| Compound | Case | Theory | Remark | O 1s binding energy shift in the initial-state approximation, relative to the O mean in the pristine film [eV] | O 1s binding energy shift in the initial-state approximation, relative to the same atom without the defect [eV] |
|---|---|---|---|---|---|
| amorphous oxide with a metal composition of In:Ga:Zn = 5:1:3 | O atom (bonded to 2 In and 1 Ga; 2.83 Å from the defect) at an O vacancy (charge +2; the missing O was bonded to 1 Ga and 2 Zn; nearest metals Zn at 2.4 Å, Zn at 2.5 Å, Ga at 2.7 Å, In at 2.9 Å and Ga at 3.4 Å) | r²SCAN | not checked against measurements; a learned potential made the glass; without the cell's charged background, about 0.2 eV higher per unit of positive charge; with the core hole its sign may differ | 0.53 | 0.12 |
| underdense amorphous InGaZnO4 of density 5.53 g/cm³ | O atom (bonded to 1 Ga and 2 Zn; 1.88 Å from the defect) at an O vacancy holding two H (charge +2; as one H on metal and a hydroxyl; the missing O was bonded to 4 In; nearest metals In at 2.3 Å, In at 2.3 Å, In at 2.3 Å, In at 2.6 Å and Ga at 3.6 Å) | r²SCAN | not checked against measurements; a learned potential made the glass; without the cell's charged background, about 0.2 eV higher per unit of positive charge; with the core hole its sign may differ | -0.07 | 0.56 |
| amorphous Ga-Zn-O with Ga:Zn = 1:2 | O atom (bonded to 1 Ga and 2 Zn; 3.91 Å from the defect) at an O vacancy holding two H (charge 0; as two H on metals; the missing O was bonded to 1 Ga and 3 Zn; nearest metals Zn at 1.6 Å, Ga at 1.9 Å, Zn at 1.9 Å, Zn at 3.0 Å and Zn at 3.2 Å) | r²SCAN | not checked against measurements; a learned potential made the glass; with the core hole its sign may differ | -0.02 | 0.16 |
| amorphous oxide with a metal composition of In:Ga:Zn = 3:2:1 | O atom (neighbours Ga at 1.83 Å (which has 4 O), Ga at 1.85 Å (4 O), Ga at 1.95 Å (5 O); 2.42 Å from the defect) at an O vacancy holding one H (charge +1; as H on metal; the missing O was bonded to 2 In and 2 Ga; nearest metals In at 2.0 Å, Ga at 2.3 Å, In at 2.3 Å, Ga at 2.4 Å and In at 2.9 Å) | r²SCAN | not checked against measurements; a learned potential made the glass; without the cell's charged background, about 0.2 eV higher per unit of positive charge; with the core hole its sign may differ | 0.81 | 0.59 |
| amorphous oxide with a metal composition of In:Ga:Zn = 1:1:2 | O atom (bonded to 1 In and 3 Zn; 2.97 Å from the defect) at an O vacancy (charge 0; the missing O was bonded to 2 In and 2 Zn; nearest metals Zn at 1.7 Å, In at 1.8 Å, In at 2.5 Å, Zn at 2.6 Å and Zn at 3.5 Å) | r²SCAN | not checked against measurements; a learned potential made the glass; with the core hole its sign may differ | 0.20 | 0.19 |
| amorphous oxide with a metal composition of In:Ga:Zn = 2:1:1 | O atom (bonded to 3 In and 1 Zn; to 3 In without the defect; 3.01 Å from the defect) at an O vacancy holding one H (charge -1; as H on metal; the missing O was bonded to 1 In and 2 Ga; nearest metals Ga at 1.9 Å, In at 2.0 Å, Ga at 2.7 Å, Zn at 3.1 Å and Zn at 3.3 Å) | r²SCAN | not checked against measurements; a learned potential made the glass; it may ionize in a larger cell; metals trap two of the electrons, and in HSE06 such forms are almost never as stable as charge +1; without the cell's charged background, about 0.2 eV higher per unit of positive charge; with the core hole its sign may differ | -0.30 | 0.03 |
| amorphous oxide with a metal composition of In:Ga:Zn = 2:1:2 | O atom (of a hydroxyl; neighbours Zn at 1.90 Å (which has 4 O), In at 2.10 Å (6 O); H at 1.011 Å; 1.01 Å from the defect) at interstitial H (charge -1; as a hydroxyl; nearest metals Zn at 2.3 Å, Zn at 2.4 Å, In at 2.5 Å, In at 2.7 Å and In at 3.3 Å) | r²SCAN | not checked against measurements; a learned potential made the glass; metals trap two of the electrons, and in HSE06 such forms are almost never as stable as charge +1; includes a lasting rearrangement of the glass; without the cell's charged background, about 0.2 eV higher per unit of positive charge; with the core hole its sign may differ | -0.15 | 0.24 |
| amorphous oxide with a metal composition of In:Ga:Zn = 3:1:1 | O atom (bonded to 2 In, 1 Ga and 1 Zn; 2.83 Å from the defect) at an O vacancy holding one H (charge +1; as H on metal; the missing O was bonded to 3 In; nearest metals In at 2.1 Å, In at 2.1 Å, In at 2.1 Å, Ga at 3.5 Å and In at 3.8 Å) | r²SCAN | not checked against measurements; a learned potential made the glass; without the cell's charged background, about 0.2 eV higher per unit of positive charge; with the core hole its sign may differ | 0.35 | -0.08 |
| amorphous oxide with a metal composition of In:Ga:Zn = 2:1:3 | O atom (bonded to 1 Ga and 3 Zn; to 1 Ga and 2 Zn without the defect; 3.55 Å from the defect) at an O vacancy (charge +2; the missing O was bonded to 1 In, 1 Ga and 2 Zn; nearest metals Zn at 1.8 Å, In at 2.1 Å, Zn at 2.5 Å, Ga at 2.7 Å and Zn at 3.1 Å) | r²SCAN | not checked against measurements; a learned potential made the glass; includes a lasting rearrangement of the glass; without the cell's charged background, about 0.2 eV higher per unit of positive charge; with the core hole its sign may differ | -0.32 | 0.23 |
| amorphous In-Zn-O with In:Zn = 2:1 | O atom (bonded to 3 In; 3.87 Å from the defect) at an O vacancy (charge +2; the missing O was bonded to 1 In and 3 Zn; nearest metals Zn at 2.0 Å, Zn at 2.0 Å, Zn at 2.3 Å, In at 2.7 Å and In at 3.3 Å) | r²SCAN | not checked against measurements; a learned potential made the glass; without the cell's charged background, about 0.2 eV higher per unit of positive charge; with the core hole its sign may differ | -0.28 | 0.21 |
| amorphous oxide with a metal composition of In:Ga:Zn = 4:1:1 | O atom (bonded to 3 In and 1 Zn; 3.46 Å from the defect) at interstitial H (charge -1; as a hydroxyl; nearest metals Ga at 2.3 Å, In at 2.4 Å, In at 2.6 Å, Zn at 2.7 Å and In at 2.7 Å) | r²SCAN | not checked against measurements; a learned potential made the glass; metals trap two of the electrons, and in HSE06 such forms are almost never as stable as charge +1; without the cell's charged background, about 0.2 eV higher per unit of positive charge; with the core hole its sign may differ | 0.14 | 0.00 |
| amorphous In-Ga-O with In:Ga = 2:1 | O atom (neighbours Ga at 1.94 Å (which has 5 O), In at 2.01 Å (5 O), In at 2.06 Å (4 O); 3.83 Å from the defect) at interstitial H (charge -1; as H on metal; nearest metals In at 1.9 Å, In at 1.9 Å, In at 2.8 Å, In at 3.0 Å and In at 3.3 Å) | r²SCAN | not checked against measurements; a learned potential made the glass; usually not the lowest form at this charge; includes a lasting rearrangement of the glass; without the cell's charged background, about 0.2 eV higher per unit of positive charge; with the core hole its sign may differ | -0.35 | -0.85 |
| amorphous In-Ga-O with In:Ga = 1:2 | O atom (bonded to 1 In and 3 Ga; 3.77 Å from the defect) at interstitial H (charge +1; as a hydroxyl; nearest metals Ga at 2.4 Å, Ga at 2.5 Å, In at 2.6 Å, In at 2.9 Å and In at 3.1 Å) | r²SCAN | not checked against measurements; a learned potential made the glass; without the cell's charged background, about 0.2 eV higher per unit of positive charge; with the core hole its sign may differ | 0.07 | 0.04 |
| amorphous Ga2O3 | O atom (of a hydroxyl; neighbours Ga at 1.94 Å (which has 5 O); H at 0.971 Å; 0.97 Å from the defect) at interstitial H (charge -1; as a hydroxyl; nearest metals Ga at 2.6 Å, Ga at 2.6 Å, Ga at 2.8 Å, Ga at 2.9 Å and Ga at 3.1 Å) | r²SCAN | not checked against measurements; a learned potential made the glass; metals trap two of the electrons, and in HSE06 such forms are almost never as stable as charge +1; includes a lasting rearrangement of the glass; without the cell's charged background, about 0.2 eV higher per unit of positive charge; with the core hole its sign may differ | 0.00 | 0.63 |
| amorphous oxide with a metal composition of In:Ga:Zn = 5:1:6 | O atom (bonded to 3 In and 1 Ga; 3.36 Å from the defect) at interstitial H (charge +1; as a hydroxyl; nearest metals Zn at 2.4 Å, Zn at 2.4 Å, In at 2.5 Å, Zn at 2.8 Å and In at 2.9 Å) | r²SCAN | not checked against measurements; a learned potential made the glass; without the cell's charged background, about 0.2 eV higher per unit of positive charge; with the core hole its sign may differ | 0.12 | 0.03 |
| amorphous In-Ga-O with In:Ga = 3:1 | O atom (bonded to 4 In; 2.85 Å from the defect) at an O vacancy (charge +2; the missing O was bonded to 4 In; nearest metals In at 2.3 Å, In at 2.3 Å, In at 2.5 Å, In at 3.0 Å and In at 3.2 Å) | r²SCAN | not checked against measurements; a learned potential made the glass; includes a lasting rearrangement of the glass; without the cell's charged background, about 0.2 eV higher per unit of positive charge; with the core hole its sign may differ | 0.46 | 0.58 |
| amorphous oxide with a metal composition of In:Ga:Zn = 1:2:1 | O atom (bonded to 3 Ga; 1.85 Å from the defect) at interstitial H (charge +1; as a hydroxyl; nearest metals Ga at 2.3 Å, Zn at 2.4 Å, Ga at 2.5 Å, Zn at 2.7 Å and Ga at 2.9 Å) | r²SCAN | not checked against measurements; a learned potential made the glass; without the cell's charged background, about 0.2 eV higher per unit of positive charge; with the core hole its sign may differ | 0.56 | 0.29 |
| amorphous In-Zn oxide (In:Zn = 1:1) | O atom (bonded to 4 In; 2.67 Å from the defect) at an O vacancy holding two H (charge +2; as one H on metal and a hydroxyl; the missing O was bonded to 4 In; nearest metals In at 2.0 Å, In at 2.1 Å, In at 2.4 Å, In at 2.6 Å and In at 3.5 Å) | r²SCAN | not checked against measurements; a learned potential made the glass; without the cell's charged background, about 0.2 eV higher per unit of positive charge; with the core hole its sign may differ | -0.15 | 0.50 |
| amorphous In-Zn-O with In:Zn = 1:5 | O atom (bonded to 1 In and 3 Zn; 2.55 Å from the defect) at interstitial H (charge -1; as H on metal; nearest metals Zn at 1.6 Å, Zn at 1.7 Å, Zn at 2.7 Å, Zn at 2.7 Å and Zn at 2.8 Å) | r²SCAN | not checked against measurements; a learned potential made the glass; usually not the lowest form at this charge; without the cell's charged background, about 0.2 eV higher per unit of positive charge; with the core hole its sign may differ | -0.02 | -0.26 |
| amorphous In-Ga-Zn oxide (In:Ga:Zn = 1:1:4) | O atom (bonded to 4 Zn; 3.27 Å from the defect) at interstitial H (charge -1; as a hydroxyl; nearest metals Zn at 2.2 Å, Zn at 2.3 Å, In at 2.5 Å, Zn at 2.7 Å and Zn at 2.9 Å) | r²SCAN | not checked against measurements; a learned potential made the glass; metals trap two of the electrons, and in HSE06 such forms are almost never as stable as charge +1; includes a lasting rearrangement of the glass; without the cell's charged background, about 0.2 eV higher per unit of positive charge; with the core hole its sign may differ | 0.01 | 0.16 |
| amorphous oxide with a metal composition of In:Ga:Zn = 1:3:2 | O atom (bonded to 1 In, 1 Ga and 2 Zn; to 1 In, 1 Ga and 1 Zn without the defect; 2.87 Å from the defect) at an O vacancy holding two H (charge 0; as two H on metals; the missing O was bonded to 2 In, 1 Ga and 1 Zn; nearest metals In at 1.6 Å, Ga at 1.8 Å, Zn at 2.7 Å, In at 3.3 Å and Ga at 3.8 Å) | r²SCAN | not checked against measurements; a learned potential made the glass; the structure isn't a minimum in HSE06; includes a lasting rearrangement of the glass; with the core hole its sign may differ | 0.17 | 0.33 |